First-principles data

Task: estimate the the Bethe-Salpeter equation (on r2SCAN's bands) result for Zn2OF2 in C2/c.
Answer: S1 exciton binding energy (BSE) 0.463 eV and energy separation from S1 to the first bright excitonic state 0.000 meV

In experiments on GaLiSe2 (Pna21), the band gap is 3.34 eV (single crystal, 298 K).
Task: estimate the r²SCAN result for orthorhombic GaLiSe2.
Answer: calculated bandgap 2.73 eV

Q: What does isotropic Eliashberg theory in PBEsol give for Zr2CO in R-3m?
A: The isotropic Eliashberg Tc is 1.4 K.

Q: What does r2SCAN+rVV10 give for AlNaBr4 in I-42m, No. 121?
A: The net magnetic moment μ is 0.00 μ_B/atom.